Calculated properties

When an In dangling bond with two P and one O back bonds near the interface between Al₂O₃ and In-terminated InP(001) (0.4 Å into the InP from interface 2, the lower cation-terminated (001) face of InP against Al2O3, total charge 0, reaction: In-H → H in one of that atom's back bonds) is calculated with r²SCAN (remark: one path at one site in one model; the bonds that change differ from those named; the products have a lower arrangement; only H's modes are counted; not checked against measurements), the forward-barrier shift from zero-point motion with hydrogen is -0.047 eV, the ZPE correction to Ea,fwd with D in place of H is -0.033 eV, the ΔZPE of the reverse barrier with hydrogen is -0.094 eV, the zero-point vibrational energy correction to the reverse activation barrier, deuterium isotope is -0.067 eV, the zero-point energy correction to the reaction energy, with hydrogen is 0.048 eV and the ΔE_ZPE (reaction, D) is 0.034 eV. We ran r²SCAN on a regular Si-N bond near the interface of nitrided SiO₂ on the polar faces of 4H-SiC (1.6 Å into the amorphous SiO2 from interface 1, the Si face, (0001), of 4H-SiC against nitrided SiO2, total charge 0, reaction: Si-N + H2O → Si-OH + H-N) (remark: one path at one site in one model; may include a change elsewhere in the stack; only H's modes are counted; not checked against measurements) and found that its forward-barrier shift from zero-point motion with hydrogen is -0.133 eV, its ZPE correction to Ea,fwd with D in place of H is -0.094 eV, its ΔZPE of the reverse barrier with hydrogen is -0.123 eV, its zero-point vibrational energy correction to the reverse activation barrier, deuterium isotope is -0.087 eV, its zero-point energy correction to the reaction energy, with hydrogen is -0.010 eV and its ΔE_ZPE (reaction, D) is -0.007 eV.